DFT results

Compound & Symmetry & System & Method & Result \\
\hline
Ag$_2$HgSnSe$_4$ & Pmn2$_1$ & uniaxial strain ∥ [010]: +1% & r2SCAN & maximum first-shell bond length around silver 2.685 Å; avg. transverse strain ε$_T$ -0.371 % \\
Mg$_4$La$_2$AuAg & Amm2 & (010) biaxial strain, ε = +1.2% & r2SCAN & maximum first-shell bond length around silver 3.260 Å; strain perpendicular to the (010) plane -1.493 % \\
Mn$_4$Pt$_2$CuAg & C222 & (001) biaxial strain, ε = +1% & PBEsol & maximum first-shell bond length around silver 2.740 Å; strain perpendicular to the (001) plane -0.539 % \\
CuAg5Sn2 & Pm & -1.5% uniaxial strain along [001] & r2SCAN & maximum first-shell bond length around silver 3.061 Å \\
Ag$_2$CdGeSe$_3$Te & Cm & uniaxial strain ∥ [100]: -1% & HSE06 & maximum first-shell bond length around silver 2.774 Å; avg. transverse strain ε$_T$ 0.348 % \\
V$_4$AgAuS$_8$ & Cm & at a pressure of 3 GPa & r2SCAN & maximum first-shell bond length around silver 2.303 Å; relative volume change -4.027 % \\
Ag3HfF7 & Cm & +1.2% uniaxial strain along [100] & r2SCAN & maximum first-shell bond length around silver 2.989 Å; avg. transverse strain ε$_T$ -0.576 % \\
Ag$_2$SnSe$_2$Te & Cmc2$_1$ & at a pressure of 0.5 GPa & HSE06 & maximum first-shell bond length around silver 2.825 Å; relative volume change -1.163 % \\
La2Ag3Al & Fmmm & - & r2SCAN & maximum first-shell bond length around silver 2.859 Å \\
Li$_3$Ag$_2$Cu & Amm2 & (001) biaxial strain, ε = -1% & r2SCAN & maximum first-shell bond length around silver 2.886 Å; strain perpendicular to the (001) plane 1.094 % \\
Au$_2$CuAgIn$_4$Te$_8$ & Amm2 & (001) biaxial strain, ε = +3% & r2SCAN & maximum first-shell bond length around silver 2.774 Å; strain perpendicular to the (001) plane -4.098 % \\
Ag$_3$Cu$_5$ & P2/m & (001) biaxial strain, ε = -1.5% & r2SCAN & maximum first-shell bond length around silver 2.792 Å; strain perpendicular to the (001) plane 2.456 % \\
Y$_2$CuAgSe$_4$ & Pm & (001) biaxial strain, ε = -2.4% & r2SCAN & maximum first-shell bond length around silver 2.647 Å; strain perpendicular to the (001) plane 2.215 % \\
AgRu$_2$Al$_3$In & Amm2 & - & r2SCAN & maximum first-shell bond length around silver 3.276 Å \\
CuAgGeS$_3$ & Cm & (001) biaxial strain, ε = -2.25% & PBEsol & maximum first-shell bond length around silver 2.498 Å; strain perpendicular to the (001) plane 2.687 % \\
Ag$_3$Al$_5$ & Cm & (001) biaxial strain, ε = -2% & r2SCAN & maximum first-shell bond length around silver 2.956 Å; strain perpendicular to the (001) plane 1.858 % \\
Nb$_5$Ag & Cmmm & - & r2SCAN & maximum first-shell bond length around silver 3.371 Å \\
Pt$_2$NiAgCo$_8$ & P2/m & uniaxial strain ∥ [010]: -1% & PBEsol & maximum first-shell bond length around silver 2.735 Å; avg. transverse strain ε$_T$ 0.424 % \\
NiAg$_2$CuO$_4$ & P2/m & (001) biaxial strain, ε = -0.5% & r2SCAN & maximum first-shell bond length around silver 2.087 Å; strain perpendicular to the (001) plane 0.240 % \\
BaSrAgCuO$_4$ & Pmmm & - & r2SCAN & maximum first-shell bond length around silver 2.194 Å \\
Ag$_4$Al$_3$GaTe$_8$ & Cm & uniaxial strain ∥ [001]: -4.5% & r2SCAN & maximum first-shell bond length around silver 2.829 Å; avg. transverse strain ε$_T$ 1.496 % \\
Ag2GeS3 & Cc & +3% biaxial strain in the (001) plane & PBEsol & maximum first-shell bond length around silver 2.567 Å; strain perpendicular to the (001) plane -2.947 % \\
La$_2$Pt$_3$Ag$_3$ & Amm2 & - & r2SCAN & maximum first-shell bond length around silver 3.563 Å \\
Ni2AgCu6Sn3 & Imm2 & - & r2SCAN & maximum first-shell bond length around silver 2.795 Å \\
AgC$_4$N$_3$ & Ima2 & (010) biaxial strain, ε = +1.6% & r2SCAN+D3(BJ) & maximum first-shell bond length around silver 2.244 Å; strain perpendicular to the (010) plane -3.087 % \\
PdPt$_2$AgO$_6$ & Cmmm & (001) biaxial strain, ε = +1.6% & r2SCAN & maximum first-shell bond length around silver 2.580 Å; strain perpendicular to the (001) plane -1.512 % \\
Ag$_2$ZnGa$_2$S$_5$ & Cm & (001) biaxial strain, ε = -1.5% & r2SCAN & maximum first-shell bond length around silver 2.553 Å; strain perpendicular to the (001) plane 1.746 % \\
Rb$_2$K$_2$AgAuP$_2$ & Pm & (010) biaxial strain, ε = +0.75% & HSE06 & maximum first-shell bond length around silver 2.457 Å; strain perpendicular to the (010) plane -0.637 % \\
CsAgS$_3$ & C2/c & (001) biaxial strain, ε = +1% & HSE06 & maximum first-shell bond length around silver 2.369 Å; strain perpendicular to the (001) plane -0.844 % \\
BaAg$_2$GeSe$_3$S & Cm & (010) biaxial strain, ε = +1.5% & r2SCAN & maximum first-shell bond length around silver 2.726 Å; strain perpendicular to the (010) plane -1.193 % \\
CsAgAu2Se2 & C2/m & -1.6% biaxial strain in the (001) plane & HSE06 & maximum first-shell bond length around silver 2.536 Å; strain perpendicular to the (001) plane 2.688 % \\
MnAg$_2$ & C2/m & (010) biaxial strain, ε = +1% & PBEsol & maximum first-shell bond length around silver 2.937 Å; strain perpendicular to the (010) plane -1.531 % \\